First-principles data

Crystal	Space group	System	Theory	Remark	Formation energy with Fermi level in mid gap [eV]
Sc2SeS2	Immm	N on S's site, in the growth that favours it most	r2SCAN with HSE06 band edges	-	1.17
silicon disulfide	P21/c, #14	interstitial H, under the most favorable growth conditions for the defect	r2SCAN+rVV10 with HSE06 band edges	-	1.73
MgGeTe2	R-3m	Mg vacancy, in the growth that favours it most	r2SCAN+rVV10 with HSE06 band edges	Its formation energy is below zero at every Fermi level, so either the crystal takes up this defect in bulk, or a competing phase that would limit it isn't listed	-0.89
TbSF	P4/nmm, #129	interstitial H, under the most favorable growth conditions for the defect	r2SCAN with HSE06 band edges	-	1.34